Simulation summary

| Crystal | Space group | Theory | Energy of formation [eV/atom] |
|---|---|---|---|
| SnC2O6 | C2 | DFT (PBEsol) | -1.14 |